First-principles data

Zr2Te [P63/mmc], cell parameters taken from Ti2Te / HSE06 / computed energy band gap: 0.0 eV
SrN6 [P21/m] / PBEsol+D3 / computed energy band gap: 3.6 eV
Ta2WS4Te2 [P3m1] / HSE06+D3(BJ) / computed energy band gap: 0.0 eV
VMnAl2 [P4/mmm], biaxially strained by -3% in the (001) plane / r2SCAN / computed energy band gap: 0.0 eV
Sb2S3 [R-3c], at 1.5 GPa / HSE06 / computed energy band gap: 1.5 eV [experimental value: Sb2S3 (stibnite, Pnma) at ambient pressure: band gap 1.72 eV]
HfPtS2Se2 [Cm], cell parameters taken from HfSnS2Se2 / HSE06 / computed energy band gap: 1.1 eV
GaAlNBi [Pmn21] / HSE06+D3(BJ) / computed energy band gap: 0.0 eV
TlNbO4 [P2/c], cell parameters taken from InNbO4 / DSH / computed energy band gap: 4.5 eV
MgCdGe [F-43m], +0.75% uniaxial strain parallel to [111] / HISS / computed energy band gap: 0.2 eV
tetracyanoethylene [Pm-3m] / HSE06+D3 / computed energy band gap: 4.7 eV
Al2SSe2 [I41md], -3.6% uniaxial strain along [110] / PBEsol / computed energy band gap: 2.5 eV
Ba2Ca2Zn2AsPBi2 [Cm] / MN12-SX / computed energy band gap: 0.8 eV